DFT (r2SCAN) run on amorphous InGaZnO_x (In/Ga/Zn molar ratio 1/4/1), In atom (bonded to 6 O; 3.57 Å from the defect) at an O vacancy holding one H (charge -1; as H on metal; the missing O was bonded to 2 Ga; nearest metals Ga at 1.9 Å, Ga at 2.3 Å, Zn at 2.6 Å, Ga at 2.9 Å and Zn at 3.0 Å) (remark: such values missed their lab check, which had only other elements; a learned potential made the glass; metals trap two of the electrons, and in HSE06 such forms are almost never as stable as charge +1; the sign means little, as η is near 1) finished: ¹¹⁵In NMR quadrupolar coupling parameter C_Q = 104 MHz, asymmetry parameter η of the electric field gradient tensor = 0.96
DFT (r2SCAN) run on amorphous In-Zn-O with In:Zn = 2:1, In atom (bonded to 5 O; 3.73 Å from the defect) at interstitial H (charge +1; as a hydroxyl; nearest metals Zn at 2.4 Å, Zn at 2.5 Å, In at 2.6 Å, Zn at 2.6 Å and Zn at 3.0 Å) (remark: such values missed their lab check, which had only other elements; a learned potential made the glass) finished: ¹¹⁵In NMR quadrupolar coupling parameter C_Q = 294 MHz, asymmetry parameter η of the electric field gradient tensor = 0.79
HSE06 on r2SCAN geometries run on amorphous InGaZnO_x (In/Ga/Zn molar ratio 2/1/3), In atom (bonded to 6 O; 3.58 Å from the defect) at interstitial H (charge -1; as H on metal; nearest metals In at 1.9 Å, In at 2.0 Å, In at 3.0 Å, Zn at 3.5 Å and Zn at 3.6 Å) (remark: such values missed their lab check, which had only other elements; a learned potential made the glass; usually not the lowest form at this charge; includes a lasting rearrangement of the glass) finished: ¹¹⁵In NMR quadrupolar coupling parameter C_Q = 163 MHz
LAK on r2SCAN geometries run on amorphous In-Ga oxide (In:Ga = 2:1), In atom (bonded to 6 O at 2.04 to 2.47 Å), defect-free, quenched sample 6 (remark: such values missed their lab check, which had only other elements; a learned potential made the glass) finished: ¹¹⁵In NMR quadrupolar coupling parameter C_Q = 412 MHz
DFT (r2SCAN) run on amorphous In-Ga oxide (In:Ga = 1:1), In atom (bonded to 6 O; 3.88 Å from the defect) at an O vacancy holding two H (charge 0; as two H on metals; the missing O was bonded to 2 In and 1 Ga; nearest metals Ga at 1.7 Å, In at 2.2 Å, In at 2.2 Å, In at 3.6 Å and Ga at 3.7 Å) (remark: such values missed their lab check, which had only other elements; a learned potential made the glass) finished: ¹¹⁵In NMR quadrupolar coupling parameter C_Q = -189 MHz, asymmetry parameter η of the electric field gradient tensor = 0.81
DFT (r2SCAN) run on amorphous InGaZnO_x (In/Ga/Zn molar ratio 5/1/6), In atom (neighbours O at 2.12, 2.17, 2.20, 2.21 and 2.27 Å; H at 1.87 Å; nearest metal Zn at 2.92 Å; 1.87 Å from the defect) at interstitial H (charge -1; as H on metal; nearest metals In at 1.9 Å, In at 2.1 Å, Zn at 2.7 Å, Zn at 2.9 Å and In at 3.1 Å) (remark: such values missed their lab check, which had only other elements; a learned potential made the glass; usually not the lowest form at this charge) finished: ¹¹⁵In NMR quadrupolar coupling parameter C_Q = -203 MHz, asymmetry parameter η of the electric field gradient tensor = 0.58
LAK on r2SCAN geometries run on amorphous In-Ga-Zn oxide (In:Ga:Zn = 3:2:1), In atom (bonded to 6 O at 2.12 to 2.26 Å), defect-free, quenched sample 4 (remark: such values missed their lab check, which had only other elements; a learned potential made the glass) finished: ¹¹⁵In NMR quadrupolar coupling parameter C_Q = 195 MHz
DFT (r2SCAN) run on amorphous InGaZnO4, In atom (bonded to 5 O; 3.75 Å from the defect) at interstitial H (charge -1; as H on metal; nearest metals In at 1.8 Å, In at 2.2 Å, Zn at 2.4 Å, Ga at 3.1 Å and Ga at 3.3 Å) (remark: such values missed their lab check, which had only other elements; a learned potential made the glass; usually not the lowest form at this charge; includes a lasting rearrangement of the glass) finished: ¹¹⁵In NMR quadrupolar coupling parameter C_Q = 240 MHz, asymmetry parameter η of the electric field gradient tensor = 0.59
r2SCAN with semicore states run on amorphous In-Zn-O with In:Zn = 1:3, In atom (bonded to 5 O at 2.09 to 2.28 Å), melt-quench model no. 6, without defects (remark: such values missed their lab check, which had only other elements; a learned potential made the glass) finished: ¹¹⁵In NMR quadrupolar coupling parameter C_Q = -159 MHz
HSE06 on r2SCAN geometries run on amorphous InGaZnO_x (In/Ga/Zn molar ratio 5/1/3), In atom (bonded to 5 O; 2.93 Å from the defect) at interstitial H (charge +1; as a hydroxyl; nearest metals In at 2.6 Å, In at 2.6 Å, In at 2.7 Å, In at 2.7 Å and In at 2.8 Å) (remark: such values missed their lab check, which had only other elements; a learned potential made the glass) finished: ¹¹⁵In NMR quadrupolar coupling parameter C_Q = 296 MHz
HSE06 on r2SCAN geometries run on amorphous InGaZnO_x (In/Ga/Zn molar ratio 2/1/2), In atom (bonded to 6 O; 3.76 Å from the defect) at an O vacancy holding one H (charge +1; as H on metal; the missing O was bonded to 2 In and 1 Ga; nearest metals In at 2.0 Å, Ga at 2.0 Å, In at 2.1 Å, Ga at 3.2 Å and Zn at 3.6 Å) (remark: such values missed their lab check, which had only other elements; a learned potential made the glass; includes a lasting rearrangement of the glass) finished: ¹¹⁵In NMR quadrupolar coupling parameter C_Q = 113 MHz
HSE06 on r2SCAN geometries run on amorphous In-Ga-Zn oxide (In:Ga:Zn = 10:1:1), In atom (bonded to 5 O; to 6 O without the defect; 2.48 Å from the defect) at an O vacancy (charge 0; the missing O was bonded to 4 In; nearest metals In at 1.7 Å, In at 2.0 Å, In at 2.5 Å, In at 2.9 Å and Zn at 3.7 Å) (remark: such values missed their lab check, which had only other elements; a learned potential made the glass) finished: ¹¹⁵In NMR quadrupolar coupling parameter C_Q = 334 MHz
DFT (r2SCAN) run on amorphous In-Zn-O with In:Zn = 1:2, In atom (bonded to 5 O and 1 H; to 6 O without the defect; 2.02 Å from the defect) at interstitial H (charge -1; as H on metal; nearest metals Zn at 1.8 Å, In at 2.0 Å, In at 2.1 Å, Zn at 2.9 Å and Zn at 2.9 Å) (remark: such values missed their lab check, which had only other elements; a learned potential made the glass; usually not the lowest form at this charge; includes a lasting rearrangement of the glass) finished: ¹¹⁵In NMR quadrupolar coupling parameter C_Q = -182 MHz, asymmetry parameter η of the electric field gradient tensor = 0.15
LAK on r2SCAN geometries run on amorphous In-Ga-O with In:Ga = 1:2, In atom (bonded to 5 O; to 6 O without the defect; 2.05 Å from the defect) at an O vacancy (charge +2; the missing O was bonded to 1 In and 2 Ga; nearest metals In at 2.1 Å, Ga at 2.2 Å, Ga at 2.4 Å, Ga at 3.0 Å and Ga at 3.7 Å) (remark: such values missed their lab check, which had only other elements; a learned potential made the glass; includes a lasting rearrangement of the glass) finished: ¹¹⁵In NMR quadrupolar coupling parameter C_Q = 289 MHz
LAK on r2SCAN geometries run on amorphous In₂O₃ (a-In₂O₃), In atom (bonded to 5 O; to 6 O without the defect; 2.29 Å from the defect) at an O vacancy holding two H (charge 0; as two H on metals; the missing O was bonded to 3 In; nearest metals In at 2.2 Å, In at 2.3 Å, In at 2.4 Å, In at 3.2 Å and In at 3.2 Å) (remark: such values missed their lab check, which had only other elements; a learned potential made the glass) finished: ¹¹⁵In NMR quadrupolar coupling parameter C_Q = 267 MHz
LAK on r2SCAN geometries run on amorphous In-Ga oxide (In:Ga = 3:1), In atom (bonded to 5 O at 2.05 to 2.46 Å), defect-free, quenched sample 6 (remark: such values missed their lab check, which had only other elements; a learned potential made the glass; the sign means little, as η is near 1) finished: ¹¹⁵In NMR quadrupolar coupling parameter C_Q = -96 MHz
LAK on r2SCAN geometries run on amorphous In-Zn-O with In:Zn = 1:5, In atom (bonded to 6 O; 3.55 Å from the defect) at an O vacancy holding one H (charge -1; as H on metal; the missing O was bonded to 4 Zn; nearest metals Zn at 1.7 Å, Zn at 1.8 Å, Zn at 1.9 Å, Zn at 2.1 Å and Zn at 3.2 Å) (remark: such values missed their lab check, which had only other elements; a learned potential made the glass; it may ionize in a larger cell; metals trap two of the electrons, and in HSE06 such forms are almost never as stable as charge +1) finished: ¹¹⁵In NMR quadrupolar coupling parameter C_Q = 205 MHz
r2SCAN with semicore states run on amorphous InGaZnO_x (In/Ga/Zn molar ratio 4/1/1), In atom (bonded to 6 O at 2.09 to 2.45 Å), melt-quench model no. 5, without defects (remark: such values missed their lab check, which had only other elements; a learned potential made the glass) finished: ¹¹⁵In NMR quadrupolar coupling parameter C_Q = -228 MHz
DFT (r2SCAN) run on amorphous In-Zn oxide (In:Zn = 5:1), In atom (bonded to 6 O; 3.49 Å from the defect) at an O vacancy (charge 0; the missing O was bonded to 3 In and 1 Zn; nearest metals In at 2.0 Å, In at 2.2 Å, In at 2.5 Å, Zn at 3.3 Å and In at 3.5 Å) (remark: such values missed their lab check, which had only other elements; a learned potential made the glass; it may ionize in a larger cell) finished: ¹¹⁵In NMR quadrupolar coupling parameter C_Q = 286 MHz, asymmetry parameter η of the electric field gradient tensor = 0.66
LAK on r2SCAN geometries run on amorphous InGaZnO_x (In/Ga/Zn molar ratio 1/3/2), In atom (bonded to 5 O; to 6 O without the defect; 3.82 Å from the defect) at an O vacancy holding two H (charge 0; as two H on metals; the missing O was bonded to 1 Ga and 3 Zn; nearest metals Zn at 1.7 Å, Zn at 2.0 Å, Ga at 2.3 Å, Zn at 2.9 Å and Ga at 3.2 Å) (remark: such values missed their lab check, which had only other elements; a learned potential made the glass) finished: ¹¹⁵In NMR quadrupolar coupling parameter C_Q = 220 MHz
DFT (r2SCAN) run on amorphous In-Ga-Zn oxide (In:Ga:Zn = 2:1:1), In atom (bonded to 6 O; 3.28 Å from the defect) at an O vacancy holding one H (charge -1; as H on metal; the missing O was bonded to 1 In, 1 Ga and 1 Zn; nearest metals Ga at 1.5 Å, In at 1.9 Å, Zn at 2.4 Å, Ga at 3.4 Å and Ga at 3.6 Å) (remark: such values missed their lab check, which had only other elements; a learned potential made the glass; it may ionize in a larger cell; metals trap two of the electrons, and in HSE06 such forms are almost never as stable as charge +1) finished: ¹¹⁵In NMR quadrupolar coupling parameter C_Q = 214 MHz, asymmetry parameter η of the electric field gradient tensor = 0.89
LAK on r2SCAN geometries run on amorphous InGaZnO_x (In/Ga/Zn molar ratio 2/3/1), In atom (bonded to 6 O; to 5 O without the defect; 2.99 Å from the defect) at interstitial H (charge +1; as a hydroxyl; nearest metals Zn at 2.3 Å, Zn at 2.4 Å, Ga at 2.4 Å, Ga at 2.5 Å and In at 3.0 Å) (remark: such values missed their lab check, which had only other elements; a learned potential made the glass; the sign means little, as η is near 1) finished: ¹¹⁵In NMR quadrupolar coupling parameter C_Q = 130 MHz
LAK on r2SCAN geometries run on amorphous In-Ga-Zn oxide (In:Ga:Zn = 3:1:1), In atom (bonded to 6 O at 2.10 to 2.26 Å), defect-free, quenched sample 7 (remark: such values missed their lab check, which had only other elements; a learned potential made the glass) finished: ¹¹⁵In NMR quadrupolar coupling parameter C_Q = 148 MHz